First-principles data

monoclinic HfO2 [P21/c], Br dopant on an O site, charge +2, spin 1/2, on the O site with 3 Hf at a mean 2.08 Å, about C1 symmetry, nucleus: O with 4 Hf at 2.17 to 2.28 Å, 4.89 Å from the atom with the most spin by PBEsol on HSE06 geometries (remark: this charge is never the stable one) -> ¹⁷O A_iso -6.04 MHz, axial component of the ¹⁷O hyperfine tensor, (A∥ − A_iso)/2 -6.00 MHz, ¹⁷O NQCC -0.63 MHz, N↑ − N↓ in the atom's Voronoi cell 0.039 electrons
monoclinic ZrO2 [P21/c], Pt on Zr's site, charge -1, spin 1/2, about C1 symmetry, nucleus: O with 2 Zr at 1.99 to 2.07 Å and 1 Pt at 2.28 Å, 2.28 Å from the atom with the most spin by DD-PBE0 on HSE06 geometries (remark: this charge is never the stable one) -> ¹⁷O A_iso -110 MHz, axial component of the ¹⁷O hyperfine tensor, (A∥ − A_iso)/2 -18.4 MHz, ¹⁷O NQCC -3.05 MHz, N↑ − N↓ in the atom's Voronoi cell 0.124 electrons
alpha-Al2O3, Cu in an interstitial position adjacent to a La dopant on an Al site, charge 0, spin 1/2, about C1 symmetry, nucleus: O with 3 Al at 1.78 to 1.92 Å and 1 Cu at 1.95 Å, 1.95 Å from the atom with the most spin by DD-PBE0 on HSE06 geometries (remark: this charge is never the stable one) -> ¹⁷O A_iso -177 MHz, axial component of the ¹⁷O hyperfine tensor, (A∥ − A_iso)/2 -22.2 MHz, ¹⁷O NQCC 2.50 MHz, N↑ − N↓ in the atom's Voronoi cell 0.144 electrons